{"formula": "GaInCu2O4", "sg": "P-3m1", "case": "+1% [0001] uniaxial strain", "xc": "MACE-MPA-0 (machine-learned potential)", "strain energy per atom [meV/atom]": 1.126, "σ (uniaxial, tension positive) [GPa]": 2.769}